{"compound": "LiMg2InTe4", "space_group": "Pc", "method": "r2SCAN+rVV10", "density [g/cm³]": 4.27, "energy above competing phases [meV/atom]": 6, "cohesive energy [eV/atom]": 3.12}
{"compound": "Cd2Rh2Ti3Sc5", "space_group": "F-43m", "system": "spin-restricted", "method": "r2SCAN meta-GGA", "formation energy [eV/atom]": -0.31}